Computed values

cubic PbTiO3(110) grown on monoclinic ScAl3N4(010) [wurtzite (11-20)] by r2SCAN+rVV10 with HSE06 band edges -> valence band offset ΔEv (positive if lower in ScAl3N4) -0.23 eV, conduction band offset ΔEc (positive if lower in ScAl3N4) -2.56 eV
TiO2(112) (I41/amd) covered by orthorhombic CuTe(001) by r2SCAN+rVV10 (remark: this method failed a lab check: work of separation) -> ideal work of separation 0.24 J/m²
TiN(001) on ZrO2(111) (baddeleyite structure) by r2SCAN+rVV10 -> interface distance d_int 1.93 Å
fcc Pd(100)/C-type Lu2O3(100) Schottky contact by r2SCAN+rVV10 with HSE06 band edges (remark: this method failed a lab check: a barrier's change between two metals on one substrate) -> n-type barrier height 3.28 eV, p-type barrier height 2.43 eV
In2AsP(110) contacted by Mo by r2SCAN meta-GGA -> areal energy density of the interface 0.84 J/m²
crystalline W3Ni/a-ZrO2 interface, interfacial oxygen 7 nm⁻² by r2SCAN meta-GGA (remark: a learned potential made the glass) -> vacuum WF of the gate electrode with the dielectric removed 5.399 eV, W_sep (unrelaxed) 2.342 J/m²
face-centered cubic Ag(110)/cubic ZnSe(110) Schottky contact by r2SCAN+rVV10 with HSE06 band edges (remark: this method failed a lab check: a barrier's change between two metals on one substrate) -> n-type barrier height 1.03 eV, p-type barrier height 1.31 eV; vs observed: Ag on ZnSe: Schottky barrier for electrons = 1.21 eV (300 K, n-type, highest reported value)
Rh2Sn on AlGaN2(000-1) by r2SCAN meta-GGA -> areal energy density of the interface 1.97 J/m²
tetragonal Y2Ge2O7(001) covered by tetragonal HfH2(112) by r2SCAN+rVV10 -> shortest interatomic distance across the interface 1.98 Å
1L-PbI2/TiC(100) interface by r2SCAN+rVV10 -> Wad (unrelaxed) 0.278 J/m², vertical distance between the monolayer and the surface 3.454 Å, WF of the contact 4.677 eV, vacuum-level shift ΔE_vac upon sheet adsorption -0.214 eV
F-43m AlAs(110) on I-42d CuGaSe2(110) by r2SCAN+rVV10 with HSE06 band edges (remark: this method missed its lab check) -> conduction band offset ΔEc (positive if lower in CuGaSe2) 0.50 eV
4H SiC(10-10) covered by tetragonal BaAu2O4(100) by r2SCAN+rVV10 -> ideal work of separation 4.43 J/m², shortest interatomic distance across the interface 1.61 Å, interfacial dipole energy 0.43 eV
1L-α-In2Se3 (octahedral In down)/Os(10-10) interface by r2SCAN+rVV10 with HSE06 band edges (remark: the sheet didn't stay whole; this method failed a lab check: a barrier's change between two contacts, against spectra) -> n-type barrier height 0.115 eV, p-type barrier height 1.422 eV
cubic Ar(100) grown on cubic CaSe(100) by r2SCAN+rVV10 with HSE06 band edges -> valence band offset ΔEv (positive if lower in CaSe) -5.95 eV, conduction band offset ΔEc (positive if lower in CaSe) 1.61 eV
rhombohedral BaTiO3(11-20) covered by trigonal Si3N4(10-10) by r2SCAN+rVV10 -> ideal work of separation 2.77 J/m², shortest interatomic distance across the interface 1.68 Å, interfacial dipole energy 3.52 eV
Fm-3m ErSb(100) on Fm-3m LaSe(100) by r2SCAN+rVV10 -> ideal work of separation 1.51 J/m², shortest interatomic distance across the interface 2.99 Å, Φ(ErSb) − Φ(LaSe) 1.79 eV
Ni(001) on Sn-ended Zr2SnC(0001) (211 MAX structure) by r2SCAN+rVV10 -> interface distance d_int 2.03 Å
P213 CoSi(100) on I4/mmm MoSi2(001) by r2SCAN+rVV10 -> ideal work of separation 3.74 J/m², shortest interatomic distance across the interface 2.17 Å, Φ(CoSi) − Φ(MoSi2) 0.03 eV
Bi3Mn/a-Al2O3 interface by r2SCAN meta-GGA (remark: a learned potential made the glass; this method failed a lab check: effective work function on HfO₂) -> effective work function (EWF) 4.360 eV
Ni(111)–Bi2O3(010) interface by r2SCAN+rVV10 (remark: the interface didn't stay intact; this method failed a lab check: a work of adhesion's change between two substrates) -> ideal work of separation 1.13 J/m², adhesion energy Wad (capped at twice the metal's surface energy) 1.13 J/m², Young contact angle θY 123 deg
Sr0.5Pb0.5SnO3/LaInO3 heterojunction (substrate: LaInO3(001)) by a dielectric-dependent hybrid + SOC -> valence band offset ΔEv (positive if lower in LaInO3) 0.360 eV, calculated Eg(Sr0.5Pb0.5SnO3) 3.114 eV, calculated Eg(LaInO3) 4.780 eV
fcc Pb(111) covered by trigonal Ta2C(0001) by r2SCAN+rVV10 -> ideal work of separation 2.68 J/m², shortest interatomic distance across the interface 2.84 Å, Φ(Ta2C) − Φ(Pb) 1.43 eV
a-Nb0.9Ta0.1O2.5/GaN interface by r2SCAN with hybrid band edges (remark: a learned potential made the glass) -> valence band discontinuity (barrier for holes) 1.262 eV
tetragonal Cu2ZnSiTe4(001) covered by perovskite Ti3AlN(100) by r2SCAN+rVV10 -> shortest interatomic distance across the interface 2.53 Å, interfacial dipole energy -0.64 eV